First-principles data

At the DFT-PBEsol level, the band of the bend of SiH bonded to three Si (the lower in wavenumber of 2 such; 2 modes per cell) at the reacting site after the step Si2H6(g) → SiH3* + SiH3* (at two bonded surface atoms (bare Ge and bare Ge)) on otherwise H-passivated (110) surface of Si (cell area 1.3 nm²) (remark: the product may have lower forms) shows an intensity-weighted harmonic frequency ΣI_iω_i/ΣI_i of 578 cm⁻¹.

At the r2SCAN+rVV10 level, the band of the bend of OH bonded to Si (mixed with the motion of the slab's own bonds; Si-O stretch of OH bonded to Si; the higher in wavenumber of 2 such; 4 modes per cell) at the reacting site before the step O-H* + Hf(OMe)4 → O-Hf(OMe)3* + MeOH on (101) surface of α-cristobalite SiO2 with 4.9 Q³ silanols/nm² (cell area 1.6 nm²) (remark: such values missed their lab check in r2SCAN+rVV10) shows an intensity-weighted harmonic frequency ΣI_iω_i/ΣI_i of 964 cm⁻¹ and a harmonic frequency with H replaced by D of 719 cm⁻¹.